Computed values

When zinc at the bismuth position (Zn_Bi) (site 3 of 4) in Ta2Bi4O11 in P-1 (1/8 substitution) is calculated with r²SCAN, the energy of substitution is 1.21 eV.

When TiNa2F6 in P-31m is calculated with HSE, the median optical transition energy is 11.42 eV.

When a neutral gallium vacancy (V_Ga) (site 2 of 2) in Ga4Ca in P-1 (25-atom host supercell) is calculated with r2SCAN+SOC, the density of states within about 0.4 eV of the Fermi energy is 0.291 states/eV per atom.

We ran HISS on the (100) surface of K3OBr in P4/mbm (10.9 Å film) and found that its calculated smallest valence-to-conduction band gap at the same k-point is 2.038 eV.

We ran GGA-PBEsol on a (100)-oriented surface of NiCuSrF6 in C2 (film thickness 10.8 Å) and found that its magnetic moment is 0.33 μB/atom.

We ran r²SCAN on a neutral yttrium antisite on the indium site (Y_In) in InAuY in P31m (27-atom host supercell) and found that its density of states within about 0.4 eV of the Fermi energy is 0.423 states/eV per atom.

We ran HSE on a neutral iodine vacancy (V_I) (next to 2 K, 3 Rb and 1 Tl) in TlKRb2I4 in P2/m (32-atom host supercell) and found that its calculated maximum gap around the Fermi energy is 3.106 eV, its calculated energy gap between occupied and unoccupied states is 0.778 eV, its total spin magnetic moment of the cell is 1 μ_B and its highest spin magnetic moment among all atomic sites is 0.239 μ_B.

We ran GGA-PBEsol on Rh3TaTi2 in P4/mmm and found that its density of states within about 0.4 eV of the Fermi energy is 0.973 states/eV per atom.

We ran vdW-DF3-opt1 on the (001) surface of Cu2Al in I41/amd (22.2 Å film) and found that its density of states within about 0.2 eV of the Fermi energy is 0.292 states/eV per atom.

When the (100) surface of MgYAl4 in Immm (6.7 Å film) is calculated with r2SCAN+rVV10 (remark: doubtful), the density of states within about 0.2 eV of the Fermi energy is 0.431 states/eV per atom.

We ran GGA-PBEsol on a (100)-oriented surface of VTi2Si2 in P4/mbm (film thickness 9.6 Å) and found that its magnetic moment is 0.24 μB/atom.

When a neutral tin antisite on the titanium site (Sn_Ti) (site 2 of 2) in SnTi2ZrS8 in P2/m (24-atom host supercell) is calculated with rVV10, the density of states within about 0.4 eV of the Fermi energy is 0.194 states/eV per atom.

When copper at the titanium position (Cu_Ti) in AgTi2 in I4/mmm (1/18 substitution) is calculated with r²SCAN, the energy of substitution is 0.70 eV.

We ran BEEF-vdW on tellurium at the sulfur position (Te_S) (site 1 of 3) in a sheet of Pt2Hf2S3Se5 (1/9 substitution) and found that its conduction band minimum below the vacuum level is 5.18 eV.

We ran r²SCAN on germanium at the silicon position (Ge_Si) (4-fold site) in AlPt4La2Si3 in C222 (1/9 substitution) and found that its lattice constant a is 6.066 angstrom, its b-axis lattice constant is 6.101 angstrom, its c-axis lattice parameter is 10.07 angstrom, its average distance from the dopant site to its 4 nearest neighbors is 2.581 angstrom and its relative variation of the volume per atom is 0.522 %.

When Ga2IrCr in Fm-3m is calculated with GGA-PBEsol, the lowest optical phonon frequency at Γ (imaginary shown as negative) is 137.3 cm^-1.

When a (001)-oriented slab of TiPSe (thickness ≈ 12 Å, indices referred to the ordered cell) is calculated with GGA-PBEsol, the calculated bandgap energy is 0.00 eV.

When a neutral hydrogen vacancy (V_H) in HNiOF in R3m (28-atom host supercell) is calculated with DD-PBE0 (remark: doubtful), the calculated maximum gap around the Fermi energy is 3.049 eV.

When Lu3Sb3TeO12 in P1 is calculated with HSE12s (remark: doubtful: it includes the strain energy of another functional's geometry), the alloy formation enthalpy from the R-3 parent compounds Sb6TeO12 and Lu6TeO12 is 61.32 meV per atom.

We ran r²SCAN on Pt4SSe6Te in P1 and found that its density of states within about 0.4 eV of the Fermi energy is 0.224 states/eV per atom.

We ran LDA on Ca4Zn3Cu3Al2 in Pm and found that its density of states within about 0.4 eV of the Fermi energy is 0.475 states/eV per atom.

We ran r²SCAN on Nb substituting for Ti in Ti3Pt in Pm-3n (1 in 24) and found that its lattice constant a is 5.029 angstrom, its average distance from the dopant site to its 14 nearest neighbors is 2.935 angstrom and its relative variation of the volume per atom is 0.382 %.

We ran PBEsol+DMFT on Y2OsNiSi4 in Pm and found that its largest long-lived d-shell local moment in the paramagnetic state is 0.040 μ_B, its maximum instantaneous local moment of a d shell is 0.970 μ_B and its quasiparticle mass renormalisation is 1.024.

When zinc at the tin position (Zn_Sn) in Cu3Au-type SnPt3 (11.1% Zn substitution) is calculated with AM05, the density of states within about 0.4 eV of the Fermi energy is 0.410 states/eV per atom.